{"formula": "β-Al2TiO5", "sg": "Cmcm", "xc": "MACE-MPA-0 (machine-learned potential)", "mean atomic volume [A^3/atom]": 10.5}